DFT results

Task: estimate the r²SCAN result for NiGe (nickel germanide) (space group P63/mmc).
Answer: lattice constant a 3.604 Å, lattice constant c 4.888 Å, density 7.934 g/cm³ and mean distance to the nearest neighbour 2.413 Å

Task: estimate the BEEF-vdW result for Ti2CoMg (space group F-43m) (remark: doubtful).
Answer: density of states within about 0.2 eV of the Fermi level 1.354 states/eV per atom, mean Fermi velocity 1.887 10⁵ m/s, spin polarisation near the Fermi level 63.65 %, shear modulus (Hill average) 19.04 GPa, Young's modulus (Hill average) 53.42 GPa and elastic constant C11 105.9 GPa

Task: estimate the SG4 result for Cu2ZnSnS3Se (space group Cc).
Answer: volume 20.2 Å³ per atom

Task: estimate the PET-OMat-S (machine-learned potential) result for ordered Mg0.2Zn0.8Se (space group I4/mmm).
Answer: lowest optical phonon at the zone centre (negative if imaginary) -56.02 cm⁻¹